First-principles data

reaction IrCp(CO)2* → Ir(cyclo[CCHCHCHCH])(CO)2* + H* on Ir(111) precovered with 1.9 (Cp) per nm², 1.61 nm² surface supercell
functional: harmonic transition-state theory on optB88-vdW//rev-vdW-DF2
remark: the same calculation in rev-vdW-DF2 missed its lab check on clean surfaces' barriers; the layer has a lower arrangement that the search missed; may be too fast, as any rise to the separated fragments isn't counted
log10 of the reaction probability per collision from the gas (300 °C, if the layer doesn't block it): 0.0

the reaction MoO2Br2* → MoOBr2* + O* on Mo(321) precovered with 5.4 Si per nm², 1.11 nm² cell
functional: harmonic transition-state theory on optB88-vdW//rev-vdW-DF2
remark: the same calculation in rev-vdW-DF2 missed its lab check on clean surfaces' barriers; may be too fast, as any rise to the separated fragments isn't counted
log10 of the reaction probability per collision from the gas (300 °C): 0.0

loss of one H atom from adsorbed HCHO to the Ru(0001) surface, leaving HCO* and H*, at a CH2CHCHCH2 precoverage of 2.0 per nm², 1.02 nm² surface supercell
functional: harmonic transition-state theory on rev-vdW-DF2
remark: this method missed its lab check on clean surfaces' barriers; any barrier to entering the layer is left out
log10 of the reaction probability per collision from the gas (300 °C, if the layer doesn't block it): 0.0

the reaction Rh(Me-amd)(CO)2* → Rh(Me-amd)(CO)* + CO* on Rh(111) precovered with 10.2 O per nm², 1.57 nm² cell, Me-amd: N,N'-dimethylacetamidinate
functional: harmonic transition-state theory on RPBE//rev-vdW-DF2
remark: may be too fast, as any rise to the separated fragments isn't counted
log10 of the reaction probability per collision from the gas (300 °C, if the layer doesn't block it): -18.3

CuI(ads) → Cu(ads) + I(ads) on Al-terminated θ-CuAl2(001) with a preadsorbed Cu coverage of 21.9 nm⁻², 1.46 nm² surface supercell
functional: harmonic transition-state theory on RPBE//rev-vdW-DF2
remark: the layer has a lower arrangement that the search missed; the barrier may be far too high, as the path may not begin at the reactant's lowest pose; the surface itself rearranges; counts from the reactant's rearranged layer; the top may be too high, as its layer is in a higher form than the reactant's; the layer is metastable
log10 of the reaction probability per collision from the gas (300 °C): 0.0

TiF4* dissociation to TiF3* + F* on the Ti5Si3(0001) surface exposing both Si and Ti
functional: harmonic transition-state theory on optB88-vdW//rev-vdW-DF2
remark: the same calculation in rev-vdW-DF2 missed its lab check on barriers; the saddle has no imaginary mode on a rigid slab; the program warned about an electronic state
log10 of the reaction probability per collision from the gas (300 °C): 0.0

dissociation of adsorbed Ni(CH2CHCH2)2 into adsorbed Ni(CH2CHCH2) and CH2CHCH2 on the Al/Ni-terminated NiAl(110) surface already bearing 2.1 CH2CHCH2 per nm², 0.94 nm² surface supercell
functional: harmonic transition-state theory on RPBE//rev-vdW-DF2
remark: may be too fast, as any rise to the separated fragments isn't counted
log10 of the reaction probability per collision from the gas (300 °C, if the layer doesn't block it): -16.5

reaction Ru(Me-amd)2(CO)2* → Ru(Me-amd)2(CO)* + CO* on Al-terminated RuAl(100) precovered with 22.3 Ru per nm², 1.61 nm² cell, Me-amd: N,N'-dimethylacetamidinate
functional: harmonic transition-state theory on r2SCAN+rVV10//rev-vdW-DF2
remark: the same calculation in rev-vdW-DF2 missed its lab check on clean surfaces' barriers; may include the slab's own magnetism; the program warned about an electronic state; the search may have missed a lower arrangement of the layer; may be too fast, as any rise to the separated fragments isn't counted
log10 of the reaction probability per collision from the gas (300 °C): 0.0

dissociation of SiH3CH3* into CH3* and SiH3* on the Si-terminated TaSi2(10-12) slab precovered by CH3O at 7.9 per nm², 1.53 nm² surface supercell
functional: harmonic transition-state theory on RPBE//rev-vdW-DF2
remark: the layer has a lower arrangement that the search missed; the barrier may be too high, as the path starts above the reactants' lowest state; the surface itself rearranges; counts from the reactant's rearranged layer; the top may be too high, as its layer is in a higher form than the reactant's; the search may have missed a lower arrangement of the layer; may include a further rebuilding of the surface
log10 of the reaction probability per collision from the gas (300 °C, if the layer doesn't block it): -50.4

dissociation of adsorbed Si3H8 into adsorbed SiH3SiHSiH3 and adsorbed H on the Si-terminated (011) surface of PtSi (b < a < c setting) precovered with 15.8 Si per nm², 1.58 nm² surface supercell
functional: harmonic transition-state theory on RPBE//rev-vdW-DF2
remark: the surface itself rearranges; the search may have missed a lower arrangement of the layer
log10 of the reaction probability per collision from the gas (300 °C): -13.3

reaction NiCp(NO)* → Ni(cyclo[CCHCHCHCH])(NO)* + H* on Ni/Si-terminated NiSi(111) precovered with 2.6 N(CH3)2 per nm², 1.16 nm² surface supercell
functional: harmonic transition-state theory on r2SCAN+rVV10//rev-vdW-DF2
remark: the same calculation in rev-vdW-DF2 missed its lab check on clean surfaces' barriers; the layer rearranges into a higher form than its reference, and a lower one may exist; a lower path may have been missed; may be too fast, as any rise to the separated fragments isn't counted
log10 of the reaction probability per collision from the gas (300 °C, if the layer doesn't block it): 0.0

elementary step NbBr5* → NbBr4* + Br* on the Br-precovered (6.5 per nm²) Si-terminated NbSi2(10-12) surface, 1.53 nm² surface supercell
functional: harmonic transition-state theory on r2SCAN+rVV10//rev-vdW-DF2
remark: the same calculation in rev-vdW-DF2 missed its lab check on clean surfaces' barriers; the surface itself rearranges; the barrier may be far too high, as the top wasn't joined to the reactant; any barrier to entering the layer is left out; no saddle, as the path falls straight to the products; may be too fast, as any rise to the separated fragments isn't counted
log10 of the reaction probability per collision from the gas (300 °C, if the layer doesn't block it): -3.7

the reaction Co(CO)3(NO)* → Co(CO)2(NO)* + CO* on Al/Co-terminated CoAl(110) precovered with 2.2 CH3CH(CH2)CH3 per nm², 0.91 nm² cell
functional: harmonic transition-state theory on rev-vdW-DF2
remark: this method missed its lab check on clean surfaces' barriers; any barrier to entering the layer is left out; the saddle is mainly another motion than the bond's breaking; may be too fast, as any rise to the separated fragments isn't counted
log10 of the reaction probability per collision from the gas (300 °C, if the layer doesn't block it): 0.0

reaction Si2H6* → 2 SiH3* on Si-terminated IrSi(011) (axes b < a < c) precovered with 2.5 CH2CHCH2 per nm², 1.57 nm² surface supercell
functional: harmonic transition-state theory on RPBE//rev-vdW-DF2
remark: the path may rise further; any barrier to entering the layer is left out; only an estimate, as no saddle converged
log10 of the reaction probability per collision from the gas (300 °C, if the layer doesn't block it): -16.4

dissociation of SiH3Cl* into SiH3* and Cl* on the Si-terminated (112) surface of tetragonal MoSi2 precovered with 8.1 Cl atoms/nm², 1.24 nm² surface supercell
functional: harmonic transition-state theory on RPBE//rev-vdW-DF2
remark: the layer has a lower arrangement that the search missed; the surface itself rearranges; may include a further rebuilding of the surface
log10 of the reaction probability per collision from the gas (300 °C, if the layer doesn't block it): -34.9

elementary step NiCl2* → NiCl* + Cl* on the Cl-precovered (8.7 per nm²) Si-terminated NiSi2(111) surface, 1.15 nm² surface supercell
functional: harmonic transition-state theory on optB88-vdW//rev-vdW-DF2
remark: the same calculation in rev-vdW-DF2 missed its lab check on clean surfaces' barriers; the saddle has no imaginary mode on a rigid slab; the surface itself rearranges; any barrier to entering the layer is left out
log10 of the reaction probability per collision from the gas (300 °C, if the layer doesn't block it): -3.3

SiH4(a) → SiH3(a) + H(a) on Si-terminated t-WSi2(112) predosed to a coverage of 6.4 Br atoms/nm², 1.24 nm² surface supercell
functional: harmonic transition-state theory on optB88-vdW//rev-vdW-DF2
remark: the same calculation in rev-vdW-DF2 missed its lab check on clean surfaces' barriers; the layer has a lower arrangement that the search missed; the surface itself rearranges
log10 of the reaction probability per collision from the gas (300 °C, if the layer doesn't block it): -8.3

SiHCl3* dissociation to SiCl3* and H* on CH3CH(CH3)O-precovered (4.4 nm⁻²), Si-terminated C54-TiSi2(111), 1.36 nm² surface supercell
functional: harmonic transition-state theory on RPBE//rev-vdW-DF2
remark: the layer has a lower arrangement that the search missed; the barrier may be too high, as the path starts above the reactants' lowest state; the surface itself rearranges; counts from the reactant's rearranged layer; the top may be too high, as its layer is in a higher form than the reactant's; the search may have missed a lower arrangement of the layer; the barrier may be too low, as DFT didn't follow the whole path; may be too fast, as any rise to the separated fragments isn't counted
log10 of the reaction probability per collision from the gas (300 °C, if the layer doesn't block it): -24.1

reaction C6H6* → cyclo[CCHCHCHCHCH]* + H* on Si-terminated Mo3Si(110) precovered with 17.7 Si per nm², 1.35 nm² surface supercell
functional: harmonic transition-state theory on RPBE//rev-vdW-DF2
remark: the search may have missed a lower arrangement of the layer
log10 of the reaction probability per collision from the gas (300 °C): -13.0

Al(CH3)2Cl* → Al(CH3)Cl* + CH3* on the (111) face of Al3Sc, Al/Sc-terminated, with 3.0 Cp nm⁻² preadsorbed, 2.03 nm² surface supercell
functional: harmonic transition-state theory on r2SCAN+rVV10//rev-vdW-DF2
remark: the same calculation in rev-vdW-DF2 missed its lab check on clean surfaces' barriers; the surface itself rearranges; may include a further rebuilding of the surface; any barrier to entering the layer is left out; may be too fast, as any rise to the separated fragments isn't counted
log10 of the reaction probability per collision from the gas (300 °C, if the layer doesn't block it): -6.1

SiH3N(CH3)2* dissociation into SiH2N(CH3)2* and H* on Si-terminated CoSi2(111) with 5.4 preadsorbed Co atoms per nm², 1.12 nm² surface supercell
functional: harmonic transition-state theory on optB88-vdW//rev-vdW-DF2
remark: the same calculation in rev-vdW-DF2 missed its lab check on clean surfaces' barriers; no saddle was found on the path; may be too fast, as any rise to the separated fragments isn't counted
log10 of the reaction probability per collision from the gas (300 °C): 0.0